Calculated properties

[GGA-PBE] Sb2Ga2N3As (Cm) (remark: doubtful: the result may have an error that comes from the set-up or the analysis): mean distance from the Sb site to its first shell of neighbours = 2.438 Å
[GGA-PBEsol] CdSb₄ (P2₁/c): mean distance from the Sb site to its first shell of neighbours = 2.854 Å